First-principles data

Formula & Symmetry & Theory & Remark & m$_{e}$* [mₑ] \\
\hline
tetragonal ZnGeN$_{2}$ (zinc germanium nitride) & I$\bar{4}$2d, no. 122 & r²SCAN & - & 0.18 \\
Ag2N2C2SO & Pm & r²SCAN & - & 0.68 \\
Na3LiB4C4 & P-6m2 & GAM & doubtful: the gap is so narrow that the bands may be inverted & 0.30 \\
cubic perovskite cesium calcium hydride & - & vdW-DF & - & 0.49 \\
rhombohedral CdAlSbSe & R3m, no. 160 & r²SCAN & - & 0.12 \\
orthorhombic HgZn$_{4}$Te$_{5}$ & Imm2, no. 44 & PBEsol & - & 0.06 \\
monoclinic Li$_{2}$ZnSiS$_{2}$Te$_{2}$ & C2, no. 5 & HSE06 & doubtful & 0.32 \\
Al3GaO4 & C2 & r²SCAN & doubtful & 0.87 \\